Calculated properties

Compound, Space group, Method, Remark, Result
Al11Fe4, P-1, DFT (r2SCAN), -, elastic stiffness constant C44 83.0 GPa; elastic stiffness constant C55 70.9 GPa; elastic stiffness constant C66 76.9 GPa; elastic stiffness constant C14 -2.3 GPa; elastic stiffness constant C15 18.6 GPa; elastic stiffness constant C16 6.7 GPa
Sc2(SeO3)3, P63/m, DFT (r2SCAN), -, elastic stiffness constant C11 26.6 GPa; elastic stiffness constant C12 13.3 GPa; elastic stiffness constant C13 7.8 GPa; elastic stiffness constant C33 90.3 GPa; elastic stiffness constant C44 14.5 GPa
CuScZrSe4, Imma, DFT (r2SCAN), -, elastic stiffness constant C11 121 GPa; elastic stiffness constant C12 43.6 GPa; elastic stiffness constant C13 55.1 GPa; elastic stiffness constant C22 110 GPa; elastic stiffness constant C23 58.7 GPa; elastic stiffness constant C33 101 GPa
Al2NbPd8, C2/m, DFT (r2SCAN), -, elastic stiffness constant C11 267 GPa; elastic stiffness constant C12 148 GPa; elastic stiffness constant C13 111 GPa; elastic stiffness constant C22 250 GPa; elastic stiffness constant C23 153 GPa; elastic stiffness constant C33 301 GPa
C16H7CuN9, P-1, r2SCAN+rVV10, -, elastic stiffness constant C45 0.5 GPa; elastic stiffness constant C46 2.6 GPa; elastic stiffness constant C56 -3.0 GPa
La3N4Y, P2/c, DFT (r2SCAN), -, elastic stiffness constant C11 247 GPa; elastic stiffness constant C12 85.7 GPa; elastic stiffness constant C13 83.9 GPa; elastic stiffness constant C22 232 GPa; elastic stiffness constant C23 75.7 GPa; elastic stiffness constant C33 237 GPa
Co2NiTa, P4/mmm, DFT (r2SCAN), -, elastic stiffness constant C11 398 GPa; elastic stiffness constant C12 169 GPa; elastic stiffness constant C13 191 GPa; elastic stiffness constant C33 361 GPa; elastic stiffness constant C44 178 GPa; elastic stiffness constant C66 167 GPa
PSr3, R-3m, r2SCAN+rVV10, -, elastic stiffness constant C11 37.2 GPa; elastic stiffness constant C12 14.4 GPa; elastic stiffness constant C13 4.9 GPa; elastic stiffness constant C33 30.3 GPa; elastic stiffness constant C44 3.1 GPa; elastic stiffness constant C14 4.0 GPa
AuCs2F6Na, I4/mmm, DFT (r2SCAN), -, elastic stiffness constant C11 58.5 GPa; elastic stiffness constant C12 25.1 GPa; elastic stiffness constant C13 16.7 GPa; elastic stiffness constant C33 48.8 GPa; elastic stiffness constant C44 14.2 GPa; elastic stiffness constant C66 22.2 GPa
Cs2Li2PaTe4, C2/m, r2SCAN+rVV10, -, elastic stiffness constant C44 12.0 GPa; elastic stiffness constant C55 14.7 GPa; elastic stiffness constant C66 18.2 GPa; elastic stiffness constant C15 0.2 GPa; elastic stiffness constant C25 0.1 GPa; elastic stiffness constant C35 2.7 GPa
C2In2TiV3, P3m1, DFT (r2SCAN), -, elastic stiffness constant C11 273 GPa; elastic stiffness constant C12 40.4 GPa; elastic stiffness constant C13 91.7 GPa; elastic stiffness constant C33 278 GPa; elastic stiffness constant C44 108 GPa; elastic stiffness constant C14 0.7 GPa
C8H12NNaO10, P-1, r2SCAN+rVV10, -, elastic stiffness constant C24 -0.4 GPa; elastic stiffness constant C25 0.3 GPa; elastic stiffness constant C26 -3.9 GPa; elastic stiffness constant C34 5.3 GPa; elastic stiffness constant C35 -0.3 GPa; elastic stiffness constant C36 -0.9 GPa
CaGaLaO4, Pnma, DFT (r2SCAN), -, elastic stiffness constant C11 151 GPa; elastic stiffness constant C12 91.7 GPa; elastic stiffness constant C13 80.1 GPa; elastic stiffness constant C22 176 GPa; elastic stiffness constant C23 90.8 GPa; elastic stiffness constant C33 185 GPa
Sc5Zr2, C2/c, DFT (r2SCAN), -, elastic stiffness constant C11 112 GPa; elastic stiffness constant C12 40.2 GPa; elastic stiffness constant C13 40.0 GPa; elastic stiffness constant C22 122 GPa; elastic stiffness constant C23 40.5 GPa; elastic stiffness constant C33 116 GPa
Ag2SiTe3, Cc, r2SCAN+rVV10, -, elastic stiffness constant C44 14.1 GPa; elastic stiffness constant C55 7.6 GPa; elastic stiffness constant C66 13.8 GPa; elastic stiffness constant C15 11.4 GPa; elastic stiffness constant C25 -2.3 GPa; elastic stiffness constant C35 0.6 GPa
Li6AsS5I, Cc, DFT (r2SCAN), -, elastic stiffness constant C11 47.7 GPa; elastic stiffness constant C12 17.0 GPa; elastic stiffness constant C13 17.5 GPa; elastic stiffness constant C22 50.2 GPa; elastic stiffness constant C23 15.4 GPa; elastic stiffness constant C33 50.5 GPa
Fe4MgV, F-43m, DFT (r2SCAN), -, elastic stiffness constant C11 209 GPa; elastic stiffness constant C12 77.2 GPa; elastic stiffness constant C44 94.8 GPa
Pt3Si, P21/m, DFT (r2SCAN), -, elastic stiffness constant C46 3.4 GPa
ordered TiGe0.5Si0.5, Amm2, DFT (r2SCAN), -, elastic stiffness constant C44 64.9 GPa; elastic stiffness constant C55 63.1 GPa; elastic stiffness constant C66 152 GPa
C13H18BrNO2, P-1, r2SCAN+rVV10, -, elastic stiffness constant C24 -0.9 GPa; elastic stiffness constant C25 -1.7 GPa; elastic stiffness constant C26 -1.4 GPa; elastic stiffness constant C34 -0.6 GPa; elastic stiffness constant C35 8.6 GPa; elastic stiffness constant C36 2.2 GPa
WIr2Zn2, Cmmm, DFT (r2SCAN), elastically unstable, elastic stiffness constant C11 419 GPa; elastic stiffness constant C12 125 GPa; elastic stiffness constant C13 85.6 GPa; elastic stiffness constant C22 251 GPa; elastic stiffness constant C23 111 GPa; elastic stiffness constant C33 376 GPa
C6H6BrCdNO3, P-1, r2SCAN+rVV10, -, elastic stiffness constant C44 8.2 GPa; elastic stiffness constant C55 5.4 GPa; elastic stiffness constant C66 10.6 GPa; elastic stiffness constant C14 1.1 GPa; elastic stiffness constant C15 0.6 GPa; elastic stiffness constant C16 2.0 GPa
BiSc2RuO8, Cmmm, DFT (r2SCAN), -, elastic stiffness constant C11 379 GPa; elastic stiffness constant C12 24.1 GPa; elastic stiffness constant C13 124 GPa; elastic stiffness constant C22 329 GPa; elastic stiffness constant C23 122 GPa; elastic stiffness constant C33 380 GPa
As3O9Y, Cc, DFT (r2SCAN), -, elastic stiffness constant C11 76.2 GPa; elastic stiffness constant C12 23.2 GPa; elastic stiffness constant C13 12.9 GPa; elastic stiffness constant C22 56.7 GPa; elastic stiffness constant C23 21.0 GPa; elastic stiffness constant C33 39.8 GPa
ordered GeTe0.25Se0.75, R3m, r2SCAN+rVV10, -, elastic stiffness constant C11 95.4 GPa; elastic stiffness constant C12 25.8 GPa; elastic stiffness constant C13 26.9 GPa; elastic stiffness constant C33 31.6 GPa; elastic stiffness constant C44 34.0 GPa; elastic stiffness constant C14 21.3 GPa
F5Sb, C2/c, r2SCAN+rVV10, -, elastic stiffness constant C46 -1.7 GPa
CaO6RhSr3, R-3c, DFT (r2SCAN), -, elastic stiffness constant C11 181 GPa; elastic stiffness constant C12 76.4 GPa; elastic stiffness constant C13 65.6 GPa; elastic stiffness constant C33 239 GPa; elastic stiffness constant C44 66.3 GPa; elastic stiffness constant C14 5.0 GPa
Ga3In4Zn, C2/m, DFT (r2SCAN), elastically unstable, elastic stiffness constant C11 68.2 GPa; elastic stiffness constant C12 39.4 GPa; elastic stiffness constant C13 41.3 GPa; elastic stiffness constant C22 54.2 GPa; elastic stiffness constant C23 38.3 GPa; elastic stiffness constant C33 53.5 GPa
ordered Y3SiTe1.5S0.5, C2/m, r2SCAN+rVV10, -, elastic stiffness constant C11 162 GPa; elastic stiffness constant C12 23.7 GPa; elastic stiffness constant C13 29.9 GPa; elastic stiffness constant C22 130 GPa; elastic stiffness constant C23 60.8 GPa; elastic stiffness constant C33 123 GPa
CaCrF6, R-3, r2SCAN+U, -, elastic stiffness constant C11 29.2 GPa; elastic stiffness constant C12 -10.1 GPa; elastic stiffness constant C13 12.4 GPa; elastic stiffness constant C33 48.3 GPa; elastic stiffness constant C44 31.6 GPa; elastic stiffness constant C14 -16.0 GPa
HfMo4Sc, F-43m, DFT (r2SCAN), -, elastic stiffness constant C11 253 GPa; elastic stiffness constant C12 153 GPa; elastic stiffness constant C44 71.1 GPa
C12H12F6N4Si, P-1, r2SCAN+rVV10, -, elastic stiffness constant C11 61.7 GPa; elastic stiffness constant C12 23.7 GPa; elastic stiffness constant C13 32.0 GPa; elastic stiffness constant C22 30.6 GPa; elastic stiffness constant C23 22.7 GPa; elastic stiffness constant C33 53.4 GPa